First-principles data

Task: estimate the DFT-PBEsol result for zinc-blende GeSi (space group F-43m).
Answer: refractive index by PBEsol's electronic permittivity 4.13 and lowest phonon that joins the band edges 12.1 meV